[PBEsol] YScMn2CSi2 (Cm), (010) slab, 5.5 Å film: magnetic moment per atom = 0.44 μ_B/atom
[HSE06] Zn2Mo3O8 (P63mc), Pb substituting for Zn (6-fold site), 1 in 4 (remark: doubtful: this method may have relaxed the cell to another structure than the given one): cell parameter a = 5.731 Å, c = 11.08 Å, average distance from the dopant site to its 6 nearest neighbors = 2.458 Å, ΔV/V (per-atom volumes) = 6.088 %
[BEEF-vdW] La3CuO6 (Cmc21), neutral La interstitial, 40-atom cell: cell spin magnetic moment = 5 μ_B, max. atomic spin moment ms = 0.764 μ_B
[HSE12s] Fe4Pt3Pd (P-1): magnetic moment per atom = 1.87 μ_B/atom